Calculated properties

## ZB InP, nearest-neighbor V_In–V_P pair, defect charge of -2
DFT (r2SCAN) results
In Bader charge (mean of 2 atoms, 2.8 Å from defect centre): 0.59 e
P Bader charge (mean of 3 atoms, 2.9 Å from defect centre): -0.69 e
net Bader charge of one indium atom located 3.4 Å from the centre of the defect: 0.73 e
P Bader charge (mean of 2 atoms, 4.1 Å from defect centre): -0.81 e
In Bader charge (mean of 3 atoms, 4.2 Å from defect centre): 0.78 e
In Bader charge (mean of 3 atoms, 4.3 Å from defect centre): 0.79 e

## hydrogen at the coincidence-lattice interface of molybdenum (110) with the titanium-terminated (111) face of TiN, A = 0.98 nm² per solute, coincidence lattice of 14:13 surface meshes, azimuthal rotation 0.8°, TiN strained by 0.2% and -2.7%
DFT (r2SCAN) results
remark: this method missed its lab check; an idealized interface, with no sites tried inside the TiN
Rice-Wang change in cleavage work per impurity atom (negative when embrittling), impurity left on the Mo side of the cleaved interface: -0.34 eV
segregation-induced change in ideal work of fracture per unit area, solute ending up on the Mo fracture surface: -0.06 J m-2

## β-Si3N4(0001) surface with 6.0 NH2 and 6.0 NH groups per nm², O atom (in O2; bonded to O, and to Si of the surface; accepting an H bond from N) of reacted O3 (split into O2 (on Si) and H2NO (with NH2 from the slab, with no bond to the surface)), adsorption density 0.67 nm⁻²
PBEsol ΔSCF on r2SCAN+rVV10 geometries results
remark: its lab check passed, but had no case like this; other products may be lower; less sure, as electrons probably drifted into a level that the hole pulls down
oxygen 1s ionisation energy referred to the adsorbate-free surface's vacuum level after calibration against a single measured line: 536.84 eV

## Ti_Zn + H near the interface of amorphous Al2O3 on amorphous InGaZn4O7, in the amorphous InGaZn4O7, 2.3 Å away from interface 1
HISS results
remark: one site in one model; includes a wider rearrangement of the stack; not checked against measurements
energy released on binding a free H atom, with the defect in charge state +2 both before and after: 2.38 eV
dissociation energy for release of a free H atom, EF = E_VBM of a-InGaZn4O7: 5.14 eV
H binding energy with EF at midgap of a-InGaZn4O7 (free-atom reference, positive = bound): 3.44 eV

## amorphous ternary oxide containing indium and zinc in a mole ratio of 1 to 2, Zn atom (neighbours O at 1.88, 1.90 and 1.90 Å; nearest metal Zn at 2.83 Å; 2.55 Å from the defect) at an O vacancy (charge +2; the missing O was bonded to 3 In and 1 Zn; nearest metals In at 2.3 Å, Zn at 2.5 Å, In at 2.7 Å, In at 3.2 Å and In at 3.3 Å)
r2SCAN ΔSCF results
remark: not checked against measurements; a learned potential made the glass; without the cell's charged background, about 0.2 eV higher per unit of positive charge
XPS chemical shift ΔEb of the Zn 2p level relative to its mean in the defect-free film: 0.59 eV

## MoOBr(ads) → MoBr(ads) + O(ads) on Si-terminated Mo3Si(110)
rev-vdW-DF2 results
remark: this method missed its lab check
barrier height from the adsorbed reactant to the transition state: 0.88 eV

## a single Cu adatom at a B step (with a triangular microfacet) of fcc Co(111)
r2SCAN+rVV10 results
remark: this method missed its lab check on barriers
terrace migration energy for hopping, upper terrace: 0.061 eV
edge-diffusion activation barrier at the lower step edge (hop mechanism): 0.260 eV
step-descent barrier by hopping, from the upper step edge: 0.517 eV
additional step-edge barrier for hopping down, taken as descent saddle energy minus terrace saddle energy: 0.499 eV
activation energy for step descent via the exchange mechanism, starting at the upper edge: 0.210 eV
EES (exchange), descent saddle relative to terrace saddle: 0.192 eV

## (111) face of TiN with a full O adlayer, one-third H-capped, occupying the positions of the missing next N layer, Mo atom (in C8H27MoN4; bonded to 4 N, and to O of the surface) of reacted Mo(NMe2)4 (turned into C8H27MoN4 (with H3 from the slab, on O)), adsorption density 1.08 nm⁻²
r2SCAN ΔSCF on r2SCAN+rVV10 geometries results
remark: its lab check passed, but had no case like this; an idealized termination; its calibration, in a metal, may not carry over; other products may be lower; less sure for a transition metal in a compound
Fermi-referenced Mo 3d5/2 XPS binding energy calibrated to a single measured peak: 227.70 eV